Computed values

[AM05] NiK₂Cl₄ (I4/mmm), (001) slab, 15.0 Å film (remark: doubtful: it includes the strain energy of another functional's geometry): surface energy σ = 0.10 J m-2
[r2SCAN] Cu (Fm-3m), substitutional cobalt, 3.7% Co: spin polarization ratio near the Fermi energy = -6.44 %, net spin magnetisation per cell = 1.912 Bohr magnetons, largest atomic spin magnetic moment = 1.861 Bohr magnetons